- sixfold-coordinated site on the α-AlF3 (01-12) surface, reaction AlBr* + F* + HBr(g) → AlBr2* + HF(g) at a top Al atom (originally bonded to 6 F), 1.92 nm² cell: HSE06-D3(BJ)//r²SCAN+rVV10 (remark: not checked against measurements; a state may be metastable) energy of reaction for ligand uptake 0.76 eV
- In2O3(111) (bixbyite, Ia-3, fluorinated surface, 3.4 F/nm²), reaction In(NH2)* + F* + NH3(g) → In(NH2)2* + HF(g) at a top In atom (originally bonded to 3 O and 3 F), 1.78 nm² cell: ωB97M-V//r²SCAN+rVV10 (remark: not checked against measurements) energy of reaction for ligand uptake 0.78 eV
- amorphous SiO2 with a free OH coverage of 1.4 per nm², reaction Si* + Htfac(g) → Si(tfac)* + H* (on O) (tfac = trifluoroacetylacetonate) at a top Si atom (originally bonded to 4 O), 1.45 nm² cell: ωB97M-V//r²SCAN+rVV10 (remark: not checked against measurements; one patch of a glass that a learned potential made; the site is in a strained three-membered ring; the surface is metastable, as it has a lower form) energy of reaction for ligand uptake -1.70 eV
- fluorinated rutile SnO2(110), with 9.3 F per nm², reaction Sn(NH3)* + NH3(g) → Sn(NH3)2* at a top Sn atom (originally bonded to 5 O and 1 F), 1.29 nm² cell: r²SCAN+rVV10 (remark: not checked against measurements; a state may be metastable; sensitive to the slab's thickness) energy of reaction for ligand uptake 0.46 eV
- GaF3(01-12) with a single extra GaF3 formula unit, reaction Ga(OCH3)2* + F* + Si(CH3)3(OCH3)(g) → Ga(OCH3)3* + SiF(CH3)3(g) at the added Ga atom (originally bonded to 6 F), 2.01 nm² cell: RPBE//r²SCAN+rVV10 (remark: not checked against measurements) energy of reaction for ligand uptake -0.40 eV
- LaCl3 (10-10), reaction La(OCH3)2* + Cl* + CH3OH(g) → La(OCH3)3* + HCl(g) at a top La atom (originally bonded to 8 Cl), 1.96 nm² cell: ωB97M-V//r²SCAN+rVV10 (remark: not checked against measurements; a state may be metastable) energy of reaction for ligand uptake 0.71 eV
- CuI (110), reaction Cu* + PMe3(g) → Cu(PMe3)* at a top Cu atom (originally bonded to 3 I), 1.52 nm² cell: ωB97M-V//r²SCAN+rVV10 (remark: not checked against measurements; includes a rearrangement of the surface) energy of reaction for ligand uptake -1.22 eV
- chlorinated monoclinic HfO2(-111), with 9.2 Cl per nm², reaction Hf* + Cl* + CH3COOH(g) → Hf(CH3COO)* + HCl(g) at a top Hf atom (originally bonded to 4 O and 3 Cl), 1.31 nm² cell: rev-vdW-DF2//r²SCAN+rVV10 (remark: not checked against measurements; includes the strain of a crowded layer; may include a rearrangement of the surface) energy of reaction for ligand uptake -1.18 eV
- ZnF2(110), reaction Zn* + F* + CH3COOH(g) → Zn(CH3COO)* + HF(g) at a top Zn atom (originally bonded to 5 F), 1.65 nm² cell: ωB97M-V//r²SCAN+rVV10 (remark: not checked against measurements) energy of reaction for ligand uptake -0.73 eV
- (-111) surface of β-ZrF4, reaction Zr(NMe2)3* + F* + HNMe2(g) → Zr(NMe2)4* + HF(g) at a top Zr atom (originally bonded to 6 F), 1.80 nm² cell: r²SCAN+rVV10 (remark: not checked against measurements; a state may be metastable) energy of reaction for ligand uptake 1.38 eV
- fluorinated m-ZrO2(-111) with 18.0 F/nm², reaction ZrH* + F* + H2(g) → ZrH2* + HF(g) at a top Zr atom (originally bonded to 6 F; already out on the surface, 6.4 Å from its lattice site), in a rebuilt form of the surface, 1.33 nm² cell: ωB97M-V//r²SCAN+rVV10 (remark: not checked against measurements; includes a rearrangement of the surface; the surface has many rebuilt forms, and lower ones may exist; the surface is metastable, as it has a lower form) energy of reaction for ligand uptake 1.88 eV
- CuCl (110), reaction Cu* + Cl* + Hacac(g) → Cu(acac)* + HCl(g) at a top Cu atom (originally bonded to 3 Cl), 1.60 nm² cell: ωB97M-V//r²SCAN+rVV10 (remark: not checked against measurements; the whole slab distorted, so it may not be the real surface) energy of reaction for ligand uptake 0.73 eV
- YF3(010), reaction YI2* + F* + SiI4(g) → YI3* + SiFI3(g) at a top Y atom (originally bonded to 8 F), 1.66 nm² cell: ωB97M-V//r²SCAN+rVV10 (remark: not checked against measurements) energy of reaction for ligand uptake -0.40 eV
- CoCl2(10-14) with one added CoCl2 unit, reaction Co(CO)* + CO(g) → Co(CO)2* at the added Co atom (originally bonded to 4 Cl), 1.49 nm² cell: rev-vdW-DF2//r²SCAN+rVV10 (remark: not checked against measurements) energy of reaction for ligand uptake -1.24 eV
- MgF2 (110), reaction MgI* + F* + HI(g) → MgI2* + HF(g) at a top Mg atom (originally bonded to 5 F), 1.58 nm² cell: r²SCAN+rVV10 (remark: not checked against measurements; a state may be metastable) energy of reaction for ligand uptake 1.27 eV
- fluorinated α-Al2O3(0001), with 10.2 F per nm², reaction Al(CF3COO)2* + F* + CF3COOH(g) → Al(CF3COO)3* + HF(g) at a top Al atom (originally bonded to 3 F and 3 O), in a rebuilt form of the surface, 1.37 nm² cell: HSE06-D3(BJ)//r²SCAN+rVV10 (remark: not checked against measurements; a state may be metastable; the surface has many rebuilt forms, and lower ones may exist) energy of reaction for ligand uptake 0.23 eV
- HfOF2 in the amorphous phase, reaction HfI* + F* + HI(g) → HfI2* + HF(g) at a top Hf atom (originally bonded to 6 F), 1.39 nm² cell: ωB97M-V//r²SCAN+rVV10 (remark: not checked against measurements; a state may be metastable; one site of one small amorphous model) energy of reaction for ligand uptake 0.36 eV
- CaF2(111), reaction Ca* + F* + Zn(C2H5)2(g) → Ca(C2H5)* + ZnF(C2H5)(g) at a top Ca atom (originally bonded to 7 F), 1.52 nm² cell: ωB97M-V//r²SCAN+rVV10 (remark: not checked against measurements) energy of reaction for ligand uptake 2.03 eV
- LaF3 (0001), reaction La* + PEt3(g) → La(PEt3)* at a top La atom (originally bonded to 9 F), 1.33 nm² cell: ωB97M-V//r²SCAN+rVV10 (remark: not checked against measurements) energy of reaction for ligand uptake -1.12 eV
- HfF4 (100), reaction Hf* + F* + NH3(g) → Hf(NH2)* + HF(g) at a top Hf atom (originally bonded to 6 F), 1.52 nm² cell: r²SCAN+rVV10 (remark: not checked against measurements) energy of reaction for ligand uptake 0.76 eV
- ZrF4 in the amorphous phase, reaction Zr(NMe2)2* + F* + Ga(NMe2)3(g) → Zr(NMe2)3* + GaF(NMe2)2(g) at a top Zr atom (originally bonded to 6 F), 1.39 nm² cell: HSE06-D3(BJ)//r²SCAN+rVV10 (remark: not checked against measurements; a state may be metastable; one site of one small amorphous model) energy of reaction for ligand uptake 0.48 eV